Computed values

| formula | method | remark | thermochemical threshold Eth(0 K) [eV] |
|---|---|---|---|
| gas-phase electron-impact dissociative ionization NbCl + e⁻ → Nb⁺ + Cl + 2e⁻ | r2SCAN-D4//ωB97X-D3(BJ) | not checked against measurements; an atom's spin-orbit lowering may be too small | 11.58 |
| gas-phase dissociative electron attachment e⁻ + Si(vinyl)Cl2 → SiCl2⁻ + C2H3 | r2SCAN-D4//ωB97X-D3(BJ) | not checked against measurements | 1.13 |
| gas-phase dissociative ionization e⁻ + Mo(MeCp)(CO)2 → Mo(CO)2⁺ + MeCp + 2 e⁻ | ωB97M-V//ωB97X-D3(BJ) | not checked against measurements | 11.07 |
| gas-phase dissociative electron attachment e⁻ + SiCl2(OMe2) → SiCl(OMe2) + Cl⁻ | ωB97M-V//ωB97X-D3(BJ) | not checked against measurements | 0.95 |